Task: estimate the hybrid DFT (HSE06) result for t-phase ZrO2 (space group P42/nmc) with 6.25 cation% In and 6.25 cation% Nb (zero pressure, one Zr28In2Nb2O64 SQS) (remark: not checked against measurements).
Answer: ε∞ (mean) 4.74